Co2Al5 in P63/mmc ((0001) in-plane biaxial strain of +2.4%, no out-of-plane cell relaxation) was studied in PBEsol (remark: doubtful), where its E_strained − E_unstrained equals 15.09 meV/atom.
GaAl3As4 in Amm2 (-1.5% uniaxial deformation along [100]) was studied in CHGNet 0.3.0 (machine-learned potential), where its E_strained − E_unstrained equals 0.396 meV/atom and its applied uniaxial stress (σ > 0 for tension) equals -0.435 GPa.
AgSeVO5 in Pbcm ((100) in-plane biaxial strain of +0.75%) was studied in MACE-MPA-0 (machine-learned potential), where its E_strained − E_unstrained equals 0.584 meV/atom and its average in-plane stress (tensile positive) equals 0.861 GPa.
MgZn7O8 in Pm (-1.6% biaxial strain in the (010) plane) was studied in PET-OMat-S (machine-learned potential), where its E_strained − E_unstrained equals 3.479 meV/atom and its average in-plane stress (tensile positive) equals -2.746 GPa.
Within PBEsol, CuAu-ordered Ga2AsP in P-4m2 (+2% biaxial strain in the (001) plane) is found to have an E_strained − E_unstrained of 6.488 meV/atom and an average in-plane stress (tensile positive) of 2.345 GPa.
Within non-SCC DFTB (tight binding), silica (SiO2) in I41/amd (-2.4% axial strain along [100] at fixed cross-section) is found to have an E_strained − E_unstrained of 11.01 meV/atom and an applied uniaxial stress (σ > 0 for tension) of -19.28 GPa.
Within PET-OMat-S (machine-learned potential), Sr3TiMoO7 in I4mm (+1.6% axial strain along [100] at fixed cross-section) is found to have an E_strained − E_unstrained of 2.211 meV/atom and an applied uniaxial stress (σ > 0 for tension) of 3.056 GPa.
Within MACE-MPA-0 (machine-learned potential), MnAuNiIn in F-43m (under +2.25% shear between [110] and [001]) is found to have an E_strained − E_unstrained of 1.137 meV/atom and a τ of 0.997 GPa.
Within PBE+D2, titanium dioxide (TiO2) in P3221 ((0001) in-plane biaxial strain of +1.6%, no out-of-plane cell relaxation) is found to have an E_strained − E_unstrained of 4.379 meV/atom and an average in-plane stress (tensile positive) of 2.466 GPa.
Within vdW-DF-cx, CaSrNF in R3m ((0001) in-plane biaxial strain of -0.5%) is found to have an E_strained − E_unstrained of 0.389 meV/atom and an average in-plane stress (tensile positive) of -0.761 GPa.
Within PBEsol, Hf2W in Cmmm (+2.4% axial strain along [010] at fixed cross-section) (remark: doubtful) is found to have an E_strained − E_unstrained of 7.547 meV/atom.
Pb3Cd2Se5 in C2/m ((001) in-plane biaxial strain of +1%) was studied in MACE-MPA-0 (machine-learned potential), where its E_strained − E_unstrained equals 1.447 meV/atom and its average in-plane stress (tensile positive) equals 0.829 GPa.
YSc2AlN4 in P2/m (-4.5% uniaxial strain along [010], other dimensions held) was studied in PBEsol, where its E_strained − E_unstrained equals 32.04 meV/atom and its applied uniaxial stress (σ > 0 for tension) equals -20.59 GPa.
Within CHGNet 0.3.0 (machine-learned potential), AuCuSn2 in P3m1 (-3.6% biaxial strain in the (0001) plane, other dimensions held) is found to have an E_strained − E_unstrained of 25.56 meV/atom and an average in-plane stress (tensile positive) of -5.970 GPa.
LaScSi2O7 in C2 ((001) in-plane biaxial strain of -2%) was studied in PBE, where its E_strained − E_unstrained equals 6.897 meV/atom and its average in-plane stress (tensile positive) equals -4.066 GPa.
Within AM05, InGaO3 in R3c (+3% biaxial strain in the (0001) plane, other dimensions held) is found to have an E_strained − E_unstrained of 26.63 meV/atom and an average in-plane stress (tensile positive) of 11.77 GPa.
Within MACE-MPA-0 (machine-learned potential), LiSbTe2 in P-3m1 (-3% uniaxial strain along [0001]) is found to have an E_strained − E_unstrained of 2.610 meV/atom and an applied uniaxial stress (σ > 0 for tension) of -1.012 GPa.
Within MACE-MPA-0 (machine-learned potential), ThAu in Cmcm ((001) in-plane biaxial strain of +0.5%) is found to have an E_strained − E_unstrained of 0.313 meV/atom and an average in-plane stress (tensile positive) of 0.386 GPa.
Within rev-vdW-DF2, GeBiSb3Te7 in P3m1 (-1.5% biaxial strain in the (11-20) plane) is found to have an E_strained − E_unstrained of 3.568 meV/atom and an average in-plane stress (tensile positive) of -1.244 GPa.
Within GFN1-xTB (tight binding), Ga3AlO6 in R3 ((0001) in-plane biaxial strain of +0.8%) is found to have an E_strained − E_unstrained of 1.217 meV/atom and an average in-plane stress (tensile positive) of 2.340 GPa.
Within PBE, Fe3Co in Cmmm (-3% uniaxial deformation along [010]) (remark: doubtful) is found to have an E_strained − E_unstrained of 7.936 meV/atom.
Within PBE+D3(BJ), HfPtS4 in P2/m (-1% uniaxial deformation along [100]) is found to have an E_strained − E_unstrained of 0.300 meV/atom and an applied uniaxial stress (σ > 0 for tension) of -0.396 GPa.
Within PET-MAD-S 1.6 (machine-learned potential), KScO2 in R-3m (+3% axial strain along [1-100] at fixed cross-section) is found to have an E_strained − E_unstrained of 8.208 meV/atom and an applied uniaxial stress (σ > 0 for tension) of 6.186 GPa.
Within PET-OMat-S (machine-learned potential), Al6PAs5 in Pm ((001) in-plane biaxial strain of -1.5%) is found to have an E_strained − E_unstrained of 5.008 meV/atom and an average in-plane stress (tensile positive) of -2.411 GPa.